ωB97M-V//ωB97X-D3(BJ) predicts that the metathesis reaction SiH$_{2}$(CH$_{3}$)$_{2}$ + BH$_{3}$ → SiH$_{3}$CH$_{3}$ + BH$_{2}$CH$_{3}$ in the gas phase (remark: not checked against measurements) has an activation enthalpy ΔH‡ at 298 K for the singlet pathway from isolated reactants of 48.5 kJ/mol. ωB97M-V//ωB97X-D3(BJ) predicts that the gas-phase abstraction step Co(TMEDA)Cl$_{2}$ + OH → Co(CH$_{3}$N(CH$_{2}$)CH$_{2}$CH$_{2}$N(CH$_{3}$)CH$_{3}$)Cl$_{2}$ + H$_{2}$O (tmeda: tetramethylethylenediamine) (remark: this method missed its lab check on activation energies; spin-contaminated; a far lower saddle may exist) has a ΔH‡ (298 K, triplet path, vs. separated reactants) of -30.3 kJ/mol. CCSD(T)//ωB97X-D3(BJ) gives Al(CH$_{3}$CH(CH$_{3}$)O)(CH$_{3}$)F + HF → Al(CH$_{3}$CH(CH$_{3}$)O)F$_{2}$ + CH$_{4}$ (gas phase) (remark: the same calculation in ωB97M-V missed its lab check on activation energies) an activation enthalpy ΔH‡ at 298 K for the singlet pathway from isolated reactants of -13.3 kJ/mol. PW6B95-D3(BJ)//ωB97X-D3(BJ) predicts that the gas-phase formation of MoO(NH$_{2}$NH)Cl$_{2}$ and HCl from MoOCl$_{3}$ and N$_{2}$H$_{4}$ by protonolysis (remark: the same calculation in ωB97M-V missed its lab check on activation energies) has an enthalpic barrier at 298 K from infinitely separated reactants along the doublet reaction path of -23.8 kJ/mol. r2SCAN-D4//ωB97X-D3(BJ) predicts that the gas-phase formation of SiH(NH$_{2}$)$_{3}$ and CH$_{4}$ from SiH(CH$_{3}$)(NH$_{2}$)$_{2}$ and NH$_{3}$ by protonolysis (remark: the same calculation in ωB97M-V missed its lab check on activation energies) has an activation enthalpy ΔH‡ at 298 K for the singlet pathway from isolated reactants of 149.2 kJ/mol. ωB97M-V//ωB97X-D3(BJ) predicts that the gas-phase protolysis Ti(N(CH$_{3}$)$_{2}$)4 + H$_{2}$O$_{2}$ → Ti(N(CH$_{3}$)$_{2}$)3(OOH) + HN(CH$_{3}$)$_{2}$ (remark: this method missed its lab check on activation energies; part of the path wasn't followed, so the barrier may be higher) has an activation enthalpy ΔH‡ at 298 K for the singlet pathway from isolated reactants of -24.8 kJ/mol. r2SCAN-D4//ωB97X-D3(BJ) gives the gas-phase H-atom attack on Cu(dmap)2 that leaves Cu(CH$_{3}$N(CH$_{3}$)CH$_{2}$C(CH$_{3}$)O)(dmap) and releases H$_{2}$ (dmap: 1-dimethylamino-2-propoxide) (remark: the same calculation in ωB97M-V missed its lab check on activation energies; spin-contaminated) an activation enthalpy ΔH‡ at 298 K for the singlet pathway from isolated reactants of -25.8 kJ/mol. PBE0-D3(BJ)//ωB97X-D3(BJ) gives the gas-phase ligand exchange RuOF4 + SiH2Cl2 → RuH(O)F3 + SiHCl2F (remark: not checked against measurements) an activation enthalpy ΔH‡ at 298 K for the singlet pathway from isolated reactants of 45.5 kJ/mol. CCSD(T)//ωB97X-D3(BJ) predicts that the vapor-phase conversion of MoCl$_{4}$ and GeH$_{3}$ into MoCl$_{3}$ and GeH$_{3}$Cl by an abstraction mechanism (remark: the same calculation in ωB97M-V missed its lab check on activation energies; its basis overbinds saddles with such heavy atoms, so the barrier is probably too low) has a transition-state enthalpy relative to the free reactants at 298 K for the quartet pathway of -25.6 kJ/mol. ωB97M-V//ωB97X-D3(BJ) gives the gas-phase oxidative addition Rh(Me-amd)(CO) + CH3CH2I → Rh(Me-amd)(C2H5)I(CO) (Me-amd: N,N'-dimethylacetamidinate) (remark: this method missed its lab check on activation energies; backside and radical paths weren't searched) an activation enthalpy ΔH‡ at 298 K for the singlet pathway from isolated reactants of -34.8 kJ/mol. PW6B95-D3(BJ)//ωB97X-D3(BJ) gives the gas-phase reaction of Hf(N(CH$_{3}$)$_{2}$)4 with CH$_{3}$ to form Hf(CH$_{3}$NCH$_{2}$)(N(CH$_{3}$)$_{2}$)3 and CH$_{4}$ (remark: the same calculation in ωB97M-V missed its lab check on activation energies) an enthalpic barrier at 298 K from infinitely separated reactants along the doublet reaction path of 20.2 kJ/mol. r2SCAN-D4//ωB97X-D3(BJ) gives gas-phase abstraction from RuCl₄ by CH₃ to form RuCl₃ and CH₃Cl (remark: the same calculation in ωB97M-V missed its lab check on activation energies; a ground state's spin is unsure) an enthalpic barrier at 298 K from infinitely separated reactants along the doublet reaction path of -42.4 kJ/mol. CCSD(T)//ωB97X-D3(BJ) predicts that the gas-phase formation of GaI$_{3}$ and CH$_{4}$ from Ga(CH$_{3}$)I$_{2}$ and HI by protonolysis (remark: the same calculation in ωB97M-V missed its lab check on activation energies; its basis overbinds saddles with such heavy atoms, so the barrier is probably too low) has an activation enthalpy ΔH‡ at 298 K for the singlet pathway from isolated reactants of 50.2 kJ/mol. PBE0-D3(BJ)//ωB97X-D3(BJ) gives the gas-phase reaction Hf(MeCp)2(CH3)2 + cyclo[OSiH2OSiH2] → Hf(OSiH2OSiH2(cyclo[C(CH3)CHCHCHCH]))(MeCp)(CH3)2 (second reactant: a molecular model of a siloxane ring of two Si; surface modeled: silica) (remark: not checked against measurements; part of the path wasn't followed, so the barrier may be higher) an activation enthalpy ΔH‡ at 298 K for the singlet pathway from isolated reactants of 72.7 kJ/mol. r2SCAN-D4//ωB97X-D3(BJ) gives the metathesis reaction SiHCl(CH$_{3}$)$_{2}$ + Al(CH$_{3}$)$_{3}$ → SiH(CH$_{3}$)$_{3}$ + Al(CH$_{3}$)$_{2}$Cl in the gas phase (remark: not checked against measurements) an activation enthalpy ΔH‡ at 298 K for the singlet pathway from isolated reactants of 70.3 kJ/mol. ωB97M-V//ωB97X-D3(BJ) gives the gas-phase formation of Ta(CH$_{3}$O)$_{4}$F and HF from Ta(CH$_{3}$O)$_{3}$F$_{2}$ and CH$_{3}$OH by protonolysis (remark: this method missed its lab check on activation energies; the saddle lies below the separated products; a lower saddle may exist) an activation enthalpy ΔH‡ at 298 K for the singlet pathway from isolated reactants of 4.0 kJ/mol. PBE0-D3(BJ)//ωB97X-D3(BJ) gives the gas-phase formation of Al(OH)$_{2}$Cl and CH$_{4}$ from Al(CH$_{3}$)(OH)Cl and H$_{2}$O by protonolysis (remark: the same calculation in ωB97M-V missed its lab check on activation energies) an activation enthalpy ΔH‡ at 298 K for the singlet pathway from isolated reactants of -14.7 kJ/mol. r2SCAN-D4//ωB97X-D3(BJ) predicts that the gas-phase formation of RhBr(CO)$_{2}$ and CH$_{3}$CHCH$_{2}$ from Rh(CH$_{2}$CHCH$_{2}$)(CO)$_{2}$ and HBr by protonolysis (remark: the same calculation in ωB97M-V missed its lab check on activation energies) has an activation enthalpy ΔH‡ at 298 K for the singlet pathway from isolated reactants of 26.2 kJ/mol. CCSD(T)//ωB97X-D3(BJ) gives the metathesis reaction WCl$_{6}$ + GeH$_{4}$ → WHCl$_{5}$ + GeH$_{3}$Cl in the gas phase (remark: not checked against measurements; part of the path wasn't followed, so the barrier may be higher; its basis overbinds saddles with such heavy atoms, so the barrier is probably too low) an activation enthalpy ΔH‡ at 298 K for the singlet pathway from isolated reactants of 91.3 kJ/mol. r2SCAN-D4//ωB97X-D3(BJ) predicts that Al(CH$_{3}$CH(CH$_{3}$)O)(CH$_{3}$)$_{2}$ + N$_{2}$H$_{4}$ → Al(CH$_{3}$CH(CH$_{3}$)O)(NH$_{2}$NH)(CH$_{3}$) + CH$_{4}$ (gas phase) (remark: the same calculation in ωB97M-V missed its lab check on activation energies) has an activation enthalpy ΔH‡ at 298 K for the singlet pathway from isolated reactants of -0.1 kJ/mol. PBE0-D3(BJ)//ωB97X-D3(BJ) gives the metathesis reaction SiH$_{3}$N(CH$_{3}$)$_{2}$ + BBr$_{3}$ → SiH$_{2}$BrN(CH$_{3}$)$_{2}$ + BHBr$_{2}$ in the gas phase (remark: not checked against measurements) an activation enthalpy ΔH‡ at 298 K for the singlet pathway from isolated reactants of 11.2 kJ/mol. CCSD(T)//ωB97X-D3(BJ) predicts that the gas-phase addition OsO4 + HI → OsO3(OH)I (remark: not checked against measurements; its basis overbinds saddles with such heavy atoms, so the barrier is probably too low) has an activation enthalpy ΔH‡ at 298 K for the singlet pathway from isolated reactants of 82.6 kJ/mol. ωB97M-V//ωB97X-D3(BJ) gives the vapor-phase conversion of GeCl$_{4}$ and GeH$_{3}$ into GeCl$_{3}$ and GeH$_{3}$Cl by an abstraction mechanism (remark: this method missed its lab check on activation energies) an enthalpic barrier at 298 K from infinitely separated reactants along the doublet reaction path of 35.0 kJ/mol. PBE0-D3(BJ)//ωB97X-D3(BJ) predicts that the vapor-phase conversion of W(CH$_{3}$)$_{6}$ and CH$_{3}$ into W(CH$_{2}$)(CH$_{3}$)$_{5}$ and CH$_{4}$ by an abstraction mechanism (remark: the same calculation in ωB97M-V missed its lab check on activation energies) has an enthalpic barrier at 298 K from infinitely separated reactants along the doublet reaction path of 16.4 kJ/mol.